monoclinic ZrO₂, V_O, charge -1, spin 1/2, on the O site with 4 Zr at a mean 2.21 Å, about C1 symmetry, nucleus: Zr with 6 O at 2.07 to 2.26 Å, 3.43 Å from the atom with the most spin; DD-PBE0 on HSE06 geometries (remark: not checked against measurements); ⁹¹Zr quadrupole coupling constant CQ -33.7 MHz